DFT results

We ran r²SCAN+rVV10 on Pt3Te2 (space group R32) and found that its bulk modulus B_0 is 126 GPa. When sulvanite-type Cu3NbTe4 (temperature: 600, bands: hse06, carriers: holes, doping: 19) is calculated with strained cells' levels (r²SCAN, without spin-orbit coupling), the deformation potential constant for holes is 1.0 eV. We ran r2SCAN on monoclinic La2AlTe (space group C2/m, no. 12) (temperature: 300) (remark: without scattering by electrons or spins; metallic, and in good metals electrons carry most of the heat; the lattice part leaves out scattering by electrons, so may be too high) and found that its largest principal value of the lattice thermal conductivity tensor at 300 K calculated with the r²SCAN functional is 1.37 W/m·K, its r2SCAN-BTE orientationally averaged lattice thermal conductivity at 300 K in the isotopically pure limit is 1.29 W/m·K, its r2SCAN-BTE κ_l ∥ a at 300 K is 1.25 W/m·K, its component of the lattice thermal conductivity tensor along b at 300 K (DFT-r2SCAN, BTE) is 1.26 W/m·K and its κ_L,c(300 K) from DFT (r2SCAN) + phonon BTE is 1.35 W/m·K. We ran r2SCAN on Hf2SnN MAX phase and found that its bulk modulus B_0 is 161 GPa. We ran the bands' velocities (r²SCAN, with PBEsol's spin-orbit correction) on Ti3TaC (space group C2/m) and found that its ħω_p (r²SCAN) is 2.27 eV. We ran HSE06 on cubic CaLu2O4 (space group Fd-3m, no. 227) and found that its calculated E_g is 5.41 eV. We ran HSEsol on MgHgTe2 (space group I-42d) and found that its volume per atom is 33.6 Å³ per atom. When alpha-HfF4 is calculated with r²SCAN0, of the electrons alone, at long wavelengths, the Δn is 0.001 and the refractive index n is 1.557. As measured, HfF4 (C2/c) has a size of the birefringence of 0.04 (at 589 nm).